Calculated properties

interstitial H atom in the vicinity of the a-SiO₂/a-InGaZnO₄ interface, 1.0 Å from interface 1 in a-InGaZnO₄, bonded to 1 O for q = +1 and to 2 Ga for q = -1 by HSE06 (remark: one site in one model; a metastable level; the glass itself may hold the carrier; this method missed its lab check) -> 0/-1 CTL referenced to the VBM of amorphous InGaZnO₄ 1.68 eV, EC − Et (0/-1, a-InGaZnO₄) 0.95 eV, 0/-1 CTL referenced to the VBM of amorphous SiO₂ 2.05 eV, EC − Et (0/-1, a-SiO₂) 5.42 eV
N_O with added F near the a-Al₂O₃/a-InGaZnO₄ interface, a-InGaZnO₄ side of interface 1, d = 0.2 Å by HISS (remark: one site in one model; a metastable level in HSE06; the glass itself may hold the carrier; the same calculation in HSE06 missed its lab check) -> 0/-1 CTL referenced to the VBM of amorphous InGaZnO₄ 3.16 eV, -1/-2 CTL referenced to the VBM of amorphous InGaZnO₄ 3.06 eV